DFT results

the gas-phase dissociative ionization e⁻ + TaCl → Ta⁺ + Cl + 2 e⁻
functional: r2SCAN-D4//ωB97X-D3(BJ)
remark: not checked against measurements; includes a large, rough spin-orbit shift; a ground state's spin is unsure; an atom's spin-orbit lowering may be too small
0 K thermochemical threshold energy: 11.69 eV

the gas-phase ion-pair formation e⁻ + PbBr2 → PbBr⁺ + Br⁻ + e⁻
functional: B2GP-PLYP-D3(BJ)//ωB97X-D3(BJ)
remark: not checked against measurements
0 K thermochemical threshold energy: 6.97 eV

dissociative electron ionisation of an isolated H3PO3 molecule into HOPHO⁺, neutral OH and 2 outgoing electrons, parent molecule: phosphonic acid
functional: r2SCAN-D4//ωB97X-D3(BJ)
remark: not checked against measurements
0 K thermochemical threshold energy: 13.21 eV

gas-phase dissociative ionization e⁻ + MoCpMe → MoMe + Cp⁺ + 2 e⁻
functional: ωB97M-V//ωB97X-D3(BJ)
remark: not checked against measurements
0 K thermochemical threshold energy: 11.65 eV

gas-phase dissociative ionization e⁻ + W(O)Me → WMe + O⁺ + 2 e⁻
functional: PBE0-D3(BJ)//ωB97X-D3(BJ)
remark: not checked against measurements
0 K thermochemical threshold energy: 20.91 eV

the gas-phase dissociative ionization e⁻ + Si(SiH3)F → Si(SiH3) + F⁺ + 2 e⁻
functional: PBE0-D3(BJ)//ωB97X-D3(BJ)
remark: not checked against measurements
0 K thermochemical threshold energy: 23.20 eV

gas-phase ion-pair formation e⁻ + nPrNH2 → NH2CH2CH2⁺ (rearranged) + CH3⁻ + e⁻, parent molecule: propylamine
functional: r2SCAN-D4//ωB97X-D3(BJ)
remark: not checked against measurements
0 K thermochemical threshold energy: 8.89 eV

the gas-phase ion-pair formation e⁻ + TaH2Cl3 → TaHCl3⁺ + H⁻ + e⁻
functional: CCSD(T)//ωB97X-D3(BJ)
remark: not checked against measurements
0 K thermochemical threshold energy: 9.19 eV